Computed values

According to DFT-PBEsol, the (101̄1) surface of SnMn (P6/mmm, hexagonal) (film thickness 4.2 Å) has a surface energy γ of 1.56 J/m2.
At the PET-OMAD-S+D3(BJ) (machine-learned potential) level, ordered Cs₂SnBr₁.₅Cl₀.₅I₂ (C2/m, monoclinic) shows a transverse wave speed cT in a polycrystalline solid of 1.029 km/s and a Debye temperature ΘD from the average sound velocity of 100.0 K.
According to WC, a neutral Mg vacancy in MgAgP (F-43m) (24-atom cell, from the pure elements) (remark: doubtful: it includes the strain energy of another functional's geometry) has a ΔEf of 2.01 eV.
According to DFT-HSE06, the (110) surface of NbTiHfSi₆ (Imm2, orthorhombic) (film thickness 9.1 Å) (remark: doubtful: it includes the strain energy of another functional's geometry) has a surface energy γ of 1.63 J/m2.
At the DFT-r2SCAN level, TiCu3Zn4 (P4/mmm) shows a near-Fermi-level density of states (DOS, window half-width ≈ 0.4 eV) of 0.469 states/eV per atom.
According to DFT-r2SCAN, Sb replacing Zn (SbZn) in ZnRb₃H₅ (I4/mcm, tetragonal) (1 in every 4 substituted) has a length of lattice vector a of 7.921 Å, a lattice constant c of 11.90 Å, an average distance from the dopant site to its 4 nearest neighbors of 2.000 Å and a volumetric strain based on volume per atom of 4.703 %.
At the SCAN+rVV10 level, Ni replacing Pt (NiPt) in a sheet of PdPtTe₃S (1 in every 4 substituted) shows a ΔE_sub of 0.81 eV.
At the DFT-PBEsol level, the (001) surface of CrLaS₃ (Pnma, orthorhombic) (film thickness 13.0 Å) shows a maximum atom-resolved spin moment of 2.763 Bohr magnetons.